DFT results

Calculations on WO2F2 (Cc) with r2SCAN+rVV10 yield a hole density-of-states effective mass of 5.3 m₀, an effective valence band density of states (300 K) of 3.1e+20 per cm³ and an E(VB) − E(VB−1) of 0.89 eV. Calculations on Ca2Hf3S8 (C2/m) with r2SCAN meta-GGA yield a mh* normal to the bc plane of 0.72 m₀, a c-axis hole effective mass of 1.3 m₀ and a hole effective mass along the b axis of 3.3 m₀. Calculations on HfNiRhPd (Pmmm) with r2SCAN meta-GGA yield a reflectance at 450 nm of 61 %, a reflectance at 550 nm of 57 %, a reflectance at 633 nm of 53 % and a reflectance at 650 nm of 52 %. With r2SCAN meta-GGA, we obtain for Ca2Al3O6F (P-1) a density of states effective mass for electrons of 0.47 m₀, a Nc at 300 K of 8e+18 per cm³, an energy of the next conduction band above the lowest one of 0.84 eV, an effective hole mass of 13 m₀, a hole density-of-states effective mass of 11 m₀ and an effective valence band density of states (300 K) of 8.7e+20 per cm³. Calculations on BaYAuSeS2 (Cmcm) with r2SCAN+rVV10 yield a distance to the convex hull of 80 meV per atom, a cohesive energy (E_coh) of 5.00 eV/atom, a crystallographic density Dx of 6.26 g cm⁻³ and a ΔHf (incl. SOC) of -1.797 eV/atom. With r2SCAN meta-GGA, we obtain for CuGaAl2 (Cmcm) a mean Bader charge on copper atoms of -2.08 e, a mean Bader charge on gallium atoms of 0.03 e and a mean Bader charge on aluminum atoms of 1.03 e. Calculations on Sc2Zn5Ga (Cmcm) with r2SCAN meta-GGA yield a 400–700 nm absorption cross section per volume of a sphere in water in the small-particle limit of 19 μm²/μm³ and a 700–1350 nm absorption cross section per volume of a sphere in water in the small-particle limit of 4.9 μm²/μm³. With r2SCAN meta-GGA, we obtain for Cr2IrAl2B2 (Cmmm) an ε″ (interband, 3 eV) of 15 and an ε″ (interband, 5 eV) of 11. With r2SCAN+rVV10, we obtain for TlIn2Br3 (P21/m) a mean Bader charge on thallium atoms of 0.63 e, a mean Bader charge on indium atoms of 0.70 e and a mean Bader charge on bromine atoms of -0.68 e. With r2SCAN meta-GGA, we obtain for CdGeO3 perovskite (Pnma) an electron effective mass m* of 0.23 m₀. With r2SCAN+rVV10, we obtain for FrRbS2 (Imm2) an EFG Vzz (Fr) of -13.9 ×10²¹ V/m², an asymmetry parameter η of the Fr EFG tensor of 0.26, an EFG Vzz (Rb) of 1.80 ×10²¹ V/m², an asymmetry parameter η of the Rb EFG tensor of 0.15, a magnitude of e²qQ/h at the Rb site of 5.81 MHz and a highest Rb NQR frequency of 2.91 MHz. With r2SCAN meta-GGA, we obtain for Na6IrO6 (R-3) a volume of 13 A^3/atom. Calculations on BaSnRuO6 (P-31c) with r2SCAN meta-GGA yield a valence-band hole effective mass within the ab plane of 10 m₀ and a c-axis hole effective mass of 17 m₀. With r2SCAN meta-GGA, we obtain for Sc3Au2Al4 (C2/m) an electronic density of states at the Fermi level N(EF) of 0.56 per eV per atom. With r2SCAN+rVV10, we obtain for (NH4)2CdNi(SCN)6 (P21/c) a hole effective mass at 8° from the c* axis of 1.7 m₀, a hole effective mass mh* at 8° from [100] of 3.8 m₀ and a hole effective mass along the b axis of 5.9 m₀. Calculations on Zr4SnSb7 (Pm) with r2SCAN meta-GGA (remark: metallic, and in good metals electrons carry most of the heat) yield a Pugh's ratio B/G of 1.56, a longitudinal sound velocity vL of 4.70 km/s, a speed of sound (transverse waves) of 2.76 km/s, an average acoustic velocity of 3.06 km/s, a characteristic Debye temperature Θ of 315 K and a minimum lattice thermal conductivity of 0.68 W/m-K. Calculations on LiTl3Cl6 (P21/c) with r2SCAN+rVV10 yield a distance to the convex hull of 4 meV per atom, a cohesive energy (E_coh) of 2.97 eV/atom, a crystallographic density Dx of 5.39 g cm⁻³ and a ΔHf (incl. SOC) of -1.264 eV/atom. With r2SCAN meta-GGA, we obtain for Ti2Cr4Al3C3 (C2/c) (remark: metallic, and in good metals electrons carry most of the heat) a Pugh's ratio B/G of 1.27, a longitudinal sound velocity vL of 8.14 km/s, a speed of sound (transverse waves) of 5.04 km/s, an average acoustic velocity of 5.56 km/s, a characteristic Debye temperature Θ of 723 K and a minimum lattice thermal conductivity of 1.9 W/m-K. With r2SCAN+rVV10, we obtain for YPSe2S2 (P-1) a ΔEf of -1.1 eV/atom. Calculations on NdMnO3 (Pnma) with r2SCAN+U yield a stiffness coefficient c11 of 152 GPa, a stiffness coefficient c12 of 135 GPa, a stiffness coefficient c13 of 106 GPa, a stiffness coefficient c22 of 295 GPa, a stiffness coefficient c23 of 137 GPa and a stiffness coefficient c33 of 259 GPa. Calculations on AcSb3S6 (P21/m) with r2SCAN+rVV10 yield an actinium 6d occupation number per atom of 1.8, an actinium 5f occupation number per atom of 0.5, an occupied Ac 5f band center relative to the valence band maximum of -2.69 eV, an antimony 5s occupation number per atom of 1.9, an occupied Sb 5s band center relative to the valence band maximum of -8.12 eV and an antimony 5p occupation number per atom of 2.3. With r2SCAN + spin-orbit coupling, we obtain for CsV3O6(TeO3)2 (P63) an electronic band gap at the r2SCAN+SOC level of 2.91 eV. Calculations on C6H2F4 (P21/c) with r2SCAN+rVV10 yield a distance to the convex hull of 319 meV per atom, a cohesive energy (E_coh) of 5.20 eV/atom and a crystallographic density Dx of 1.96 g cm⁻³. With r2SCAN meta-GGA, we obtain for cubic Pb2Sb2O7 a magnetic moment of 0.0 μ_B/atom. With r2SCAN+U+rVV10, we obtain for Mn(NH2SO3)2·4H2O (P21/c) a distance between the nearest hydrogen and oxygen atoms of 0.97 Å, a distance between the nearest nitrogen and hydrogen atoms of 1.02 Å, a distance between the nearest sulfur and oxygen atoms of 1.45 Å and a distance between the nearest manganese and oxygen atoms of 2.15 Å. Calculations on DyTm5N6 (C2/m) with r2SCAN meta-GGA yield a density of states effective mass for electrons of 0.58 m₀, a Nc at 300 K of 1.1e+19 per cm³, an energy of the next conduction band above the lowest one of 1.62 eV, an effective hole mass of 0.47 m₀, a hole density-of-states effective mass of 1.1 m₀ and an effective valence band density of states (300 K) of 3.1e+19 per cm³. Calculations on ScTiCoRu (P4mm) with r2SCAN meta-GGA yield a stiffness coefficient c11 of 309 GPa, a stiffness coefficient c12 of 78.3 GPa, a stiffness coefficient c13 of 80.5 GPa, a stiffness coefficient c33 of 288 GPa, a stiffness coefficient c44 of 68.9 GPa and a stiffness coefficient c66 of 70.0 GPa. With r2SCAN+rVV10, we obtain for Ba2Ca2Sb2O (I4/mmm) a ⟨V_Bader⟩(Ba) of 29.8 Å3, a ⟨V_Bader⟩(Ca) of 14.0 Å3, a ⟨V_Bader⟩(Sb) of 52.5 Å3 and a ⟨V_Bader⟩(O) of 17.4 Å3. With r2SCAN meta-GGA, we obtain for Au4GaAl (P4/mmm) a plasma frequency of 7.13 eV, a √⟨v_F²⟩ of 11.3 ×10⁵ m/s, a λ × ρ0 of 11.5 ×10⁻¹⁶ Ω m², a plasma frequency along the direction where it is lowest of 6.02 eV, a Drude plasma energy (maximum over directions) of 7.62 eV and a product of resistivity and electron mean free path along the most favourable axis of 10.2 ×10⁻¹⁶ Ω m². Calculations on InIrO4 (I41md) with r2SCAN meta-GGA yield an ε″ (interband, 3 eV) of 3.3 and an ε″ (interband, 5 eV) of 4.1. Calculations on FeCoNiAl (F-43m) with r2SCAN meta-GGA yield an iron 3d occupation number per atom of 6.6, a centre of gravity of the occupied Fe 3d states with respect to the Fermi energy of -3.85 eV, a cobalt 3d occupation number per atom of 7.8, a centre of gravity of the occupied Co 3d states with respect to the Fermi energy of -2.93 eV, a nickel 3d occupation number per atom of 8.8 and a centre of gravity of the occupied Ni 3d states with respect to the Fermi energy of -2.90 eV. Calculations on La4NiZn (F-43m) with r2SCAN meta-GGA yield an unscreened plasma energy of the conduction electrons of 1.43 eV, a lowest plasmon energy ħω_pl of 10.12 eV, a localised surface plasmon Q factor (−ε1/ε2) for 633 nm light of 0.67, a solar absorptance of an opaque sample of 32 %, a daylight transmission at 10 nm thickness of 22 % and a mean ε2 over 800–2500 nm (interband only, no Drude term) of 63.